Calculated properties

r2SCAN+rVV10 gives CuNbF8 in Cmmm a volume of 12 Å³ per atom. DFT (r2SCAN) gives Zr3AsS4 in R-3m a bulk modulus of 32 GPa.